MACE-MPA-0 (machine-learned potential) run on TaWCN (space group Pmm2) finished: volume = 10.6 Å³/atom
r2SCAN run on HgZn₇Te₈ (space group Pm), +3% biaxial strain in the (010) plane finished: hole effective mass (harmonic mean over directions) = 0.220 m_0, avg. in-plane stress (+ = tension) = 2.624 GPa
GFN1-xTB (tight binding) run on Nb2MoWS8, sheet, -1% biaxial strain in its plane finished: mean density of states in a window of roughly ±0.2 eV centred on E_F = 0.722 states/eV per atom, ΔE vs. the undeformed cell = 1.693 meV per atom, avg. in-plane σ_2D (tension > 0) = -1.013 N/m
PBEsol run on HgVSe₂S, two-dimensional (2D) nanosheet, on the lattice of HgPSe2S finished: electron affinity χ = 4.99 eV